Within r2SCAN with a full core hole, an O atom (of a hydroxyl; neighbours In at 2.16 Å (which has 5 O), In at 2.36 Å (7 O), In at 2.47 Å (6 O); H at 0.979 Å; 0.98 Å from the defect) at interstitial H (charge +1; as a hydroxyl; nearest metals In at 2.7 Å, In at 2.7 Å, In at 2.8 Å, In at 2.9 Å and In at 3.0 Å) in amorphous In-Ga oxide (In:Ga = 3:1) (1 eV broadening, energy scale calibrated to ZnO's measured peak) (remark: not checked against measurements; a learned potential made the glass; includes a lasting rearrangement of the glass) is found to have a maximum cross-section σ_max of the 1st of 3 O K-edge absorption peaks of 0.98 Mb, an O K-edge XAS intensity at the top of peak 2 of 3 (as a cross section) of 1.43 Mb and an absolute height of the 3rd of 3 oxygen K-edge absorption peaks of 0.39 Mb.
Within PBEsol ΔSCF on r2SCAN+rVV10 geometries, a C atom (in C9H21O3Ti; bonded to H, O and 2 C; one of 3 alike) of the adsorbed product of the step O-SiMe3* + Ti(OiPr)4 → O-Ti(OiPr)3* + SiMe3(OiPr) (earlier: SiMe3(NMe2) binds at O-H and loses NMe2 as HNMe2) on hydroxylated α-cristobalite SiO₂(101) (single silanols, 4.9 OH/nm²) (surface coverage 0.61 nm⁻²) (remark: its lab check passed, but had no case like this; the product may have lower forms) is found to have a C 1s BE (vs. E_vac of the adsorbate-free surface, one-point calibration to experiment) of 292.14 eV.
Within r2SCAN+rVV10, a Hf atom (bonded to H, 6 C and 2 Cl, and to 3 Ru of the surface) of intact adsorbed HfCp2Cl2 on clean Ru(0001) surface (surface coverage 0.99 nm⁻²) (remark: partly dissociated, with a bond stretched by over 18%) is found to have a height along the surface normal, measured from the adsorbate-free slab's topmost heavy atom of 2.4 Å.
Within LAK on r2SCAN geometries, a Ga atom (bonded to 4 O; 3.43 Å from the defect) at interstitial H (charge -1; as H on metal; nearest metals Ga at 1.6 Å, Zn at 1.9 Å, Zn at 3.1 Å, In at 3.2 Å and In at 3.3 Å) in non-crystalline In–Ga–Zn oxide with [In]:[Ga]:[Zn] = 2:1:3 (remark: such values missed their lab check; a learned potential made the glass; usually not the lowest form at this charge; includes a lasting rearrangement of the glass) is found to have a C_Q(⁷¹Ga) of 8.0 MHz.
Within DFT-HSE06, Sn-site Co (Co_Sn) in cassiterite (SnO₂) (charge -1, spin 2, about D2h symmetry, nucleus: Sn with 6 O at 2.06 to 2.07 Å, 5.86 Å from the atom with the most spin, mean of 4 alike) is found to have a net spin within the atom's Voronoi cell of 0.000 electrons.
Within r2SCAN on r2SCAN+rVV10 geometries, an O atom (bonded to C) of intact adsorbed Co(CO)3(NO) on clean Mo(110) surface (surface coverage 0.89 nm⁻²) is found to have a net Bader charge of the oxygen atom in the ground state of -1.13 e.
Within HSE06 ΔSCF on r2SCAN+rVV10 geometries, a surface N atom (bonded to 2 Si, and to O of the adsorbate; 2.5 Å below the adsorbate-free surface's top heavy atom) beside adsorbed atomic O on β-Si₃N₄(101̄0) (4.5 NH₂/nm², 4.5 NH/nm²) (surface coverage 0.76 nm⁻²) (remark: its lab check passed, but had no case like this; at best metastable, as a reacted form is lower; a bond of the surface opens) is found to have a N 1s BE (vs. E_vac of the adsorbate-free surface, one-point calibration to experiment) of 402.99 eV and a ΔBE(N 1s) vs. the substrate peak of 1.59 eV.
Mg at the Σ5(001) twist GB in fcc Ir (on Ir sites, solute coverage 1.35 atoms/nm²) was studied in PBEsol + SOC + Landauer transport (remark: the same calculation in r2SCAN missed its lab check on pure metals' clean boundaries; may not be converged), where its segregation-induced change in GB specific resistance equals 0.084 fΩ m², its resistance–area product (RA) equals 0.696 fΩ m², its mean electron reflectivity equals 57.2 % and its areal Landauer conductance equals 0.8224 ×10¹⁵ S/m².
Within DFT-HSE06, O on C's site with added H near the interface of nitrided SiO2 on the polar faces of 4H-SiC (0.9 Å into 4H-SiC from interface 1, Si face (0001) of 4H-SiC against nitrided SiO₂) (remark: one site in one model) is found to have a total spin magnetization in charge state +1 of 0.00 μB.
Within DFT-HSE06, Sb on Si's site next to interstitial Si in diamond cubic Si [Fd-3m] (net spin 0 μB at charge +1 and 1 μB at charge 0, in a metastable form at charge +1 and 0) (remark: from an extrapolated curve; such barriers missed their lab check, and real ones can be far lower) is found to have an electron capture barrier Eb (classical, CCD, initial charge state q = +1) of 0.12 eV.
The ligand transfer F* + TaCl5 → Cl* + TaFCl4, which hands Cl to a top Li atom (originally bonded to 5 F) on (100)-oriented LiF surface (1.18 nm^2 surface supercell) was studied in r2SCAN+rVV10, where its length of the newly formed Cl-Li bond in the product equals 2.37 Å.
antipolar orthorhombic (Pbca) Hf₀.₇₅Zr₀.₂₅O₂ doped with 6.25 cat.% Sc, charge-compensated by oxygen vacancies on 1.56% of the O sites (fully relaxed, single Hf₂₃Zr₇Sc₂O₆₃ SQS) was studied in r2SCAN+rVV10, where its cell volume normalised by the number of cation sites equals 33.10 Å³.
Those unreacted Ge-H bonds that were held in place (4 per cell) around the step S-H* + Hf(NMe2)4 → S-Hf(NMe2)3* + HNMe2 on Ge(100)-(2×1), with one SH and one H on each dimer, and every SH on the same side of the row (1.3 nm² cell) was studied in finite-field PBEsol (remark: not checked against measurements; each bond is taken as a local mode), where its total IR intensity of their stretching modes before the reaction step (electric field normal to the surface) equals 36 km/mol.
An O atom (bonded to 2 Hf at 2.15 to 2.17 Å and 3 Ti at 2.15 to 2.42 Å; 3.1 Å from the defect's centre; 1.4 Å outside the electrode's outer plane) at interstitial N (1.4 Å outside the electrode's outer plane) in a stack of TiN(111)/m-HfO₂(001)/TiN(111) stack was studied in r2SCAN ΔSCF (remark: atoms' shifts narrowly missed their lab check; one small model of the interface), where its O 1s binding energy shift with respect to the same atom without the defect equals 0.13 eV.
A surface O atom (bonded to H and Ga, and to Ti of the adsorbate; 0.4 Å below the adsorbate-free surface's top heavy atom; one of 2 alike) beside the adsorbed product of the step O-H* + Ti(OiPr)4 → O-Ti(OiPr)3* + iPrOH on hydroxylated (010) surface of β-Ga₂O₃ with OH densities of 5.8 nm⁻² (terminal) and 5.8 nm⁻² (bridging) (surface coverage 0.73 nm⁻²) was studied in r2SCAN ΔSCF on r2SCAN+rVV10 geometries (remark: its lab check passed, but had no case like this; the product may have lower forms), where its O 1s BE (vs. E_vac of the adsorbate-free surface, one-point calibration to experiment) equals 537.13 eV, its ΔBE(O 1s) vs. the substrate peak equals 1.39 eV, its O 1s initial-state shift vs. the substrate line equals 0.65 eV and its core-hole screening contribution to the O 1s BE shift relative to the substrate signal equals 0.74 eV.
Within PBEsol + Landauer transport, the Mo-substituted Σ5 (210)[001] STGB (Al site) of CsCl-type RuAl (2.51 solutes per nm² of boundary) (remark: the same calculation in r2SCAN missed its lab check on pure metals' clean boundaries; the solute hardly binds there; the solute's site lies off the boundary plane; may not be converged) is found to have a segregation-induced change in GB specific resistance of 0.34 fΩ m², a resistance–area product (RA) of 2.04 fΩ m², a mean electron reflectivity of 73.2 % and an areal Landauer conductance of 0.3587 ×10¹⁵ S/m².